Computed values

orthorhombic Y3Pd (space group Pnma) was studied in r²SCAN, where its K0 equals 54 GPa.
Within r2SCAN+rVV10, cubic Rb2Pb2S3 (space group I213) is found to have a K0 of 12 GPa.
tetragonal TaCo2Al5 (space group I4/mmm) was studied in r²SCAN, where its K0 equals 162 GPa.
BeFeTe2 (space group P-4m2) was studied in r2SCAN+rVV10, where its K0 equals 53 GPa.
Within r²SCAN, hexagonal AlB2 (space group P6/mmm) is found to have a K0 of 194 GPa. Measurements on it find a bulk modulus of 170 GPa.
tetragonal CaMn4Al8 (space group I4/mmm) was studied in r²SCAN, where its K0 equals 82 GPa.
ZrTi3As2 (space group I4mm) was studied in r²SCAN, where its K0 equals 143 GPa.
monoclinic Cu(IO3)2 (space group P21/m) was studied in r2SCAN+rVV10, where its K0 equals 43 GPa.
Within r²SCAN, orthorhombic V3GaN (space group Cmcm) (NM calculation) is found to have a K0 of 203 GPa.
anti-Ruddlesden–Popper Ca4Bi2O was studied in r2SCAN+rVV10, where its K0 equals 51 GPa.
Within r2SCAN+rVV10, rhombohedral Na3Ag3Bi2 (space group R-3m) is found to have a K0 of 29 GPa.
Within r2SCAN+rVV10, rhombohedral S (space group R-3) is found to have a K0 of 14 GPa. In the lab, S (orthorhombic, Fddd) shows a bulk modulus of 7.61 GPa.
Within r²SCAN, cubic Hf2MoIn (space group Fm-3m) is found to have a K0 of 145 GPa.
Within r²SCAN, Cs2MgH4 (space group I4/mmm) is found to have a K0 of 17 GPa.
orthorhombic TaRhGe (space group Pnma) was studied in r²SCAN, where its K0 equals 236 GPa.
Within r²SCAN, monoclinic InAl2As3 (space group Cc) is found to have a K0 of 69 GPa.
Within r²SCAN, trigonal NaAgCdSe2 (space group P3m1) is found to have a K0 of 33 GPa.
hexagonal AuScO2 (space group P63/mmc) was studied in r²SCAN, where its K0 equals 150 GPa.
Within r²SCAN, orthorhombic Na3Cu4S4 (space group Pbam) is found to have a K0 of 45 GPa.
tetragonal K2NiH5 (space group P4/mmm) was studied in r²SCAN, where its K0 equals 25 GPa.
Within r²SCAN, ferroelectric LiTaO3 is found to have a K0 of 134 GPa. As measured, LiTaO3 (R3c) has a bulk modulus of 126.36 GPa (trigonal, 298 K, adiabatic, Hill average of single-crystal elastic constants).
Sr3IrN3 (space group P63/m) was studied in r²SCAN, where its K0 equals 74 GPa.
Within r2SCAN+U, triclinic ZnNi3B4O10 (space group P1) is found to have a K0 of 147 GPa.
double perovskite Ba2LuNbO6 was studied in r²SCAN, where its K0 equals 154 GPa.
Li6NBr3 (space group P21/c) was studied in r²SCAN, where its K0 equals 26 GPa.
Within r2SCAN+U, CuMg2IrO6 (space group P21/c) is found to have a K0 of 130 GPa.
Within r²SCAN, monoclinic Ba2CaSi4P6 (space group P21/m) (NM calculation) is found to have a K0 of 53 GPa.
Al2O3 (space group Cc) was studied in r²SCAN, where its K0 equals 85 GPa. When Al2O3 (corundum, R-3c) is measured, the bulk modulus is 257 GPa (298 K, isothermal, K' fixed at 4).
Within r2SCAN+U, magnetoplumbite-type SrFe12O19 is found to have a K0 of 183 GPa.
tetragonal Y5GeSe4 (space group I4/m) was studied in r²SCAN, where its K0 equals 79 GPa.
Within r2SCAN+U, monoclinic CaCoF5 (space group C2/c) is found to have a K0 of 79 GPa.
Within r²SCAN, hexagonal MnPdGe (space group P-62m) is found to have a K0 of 119 GPa.